First-principles data

diffusion of the interstitial H along the coincidence interface of RuAl(110) with Ti-terminated TiN(111), 13:21 surface unit cells, twist angle 11.3°, in-plane strain in TiN of 1.7% and -1.2% by RPBE (remark: the same calculation in r2SCAN missed its lab check; an idealized interface) -> point-defect segregation energy from bulk RuAl (negative if exothermic) -0.61 eV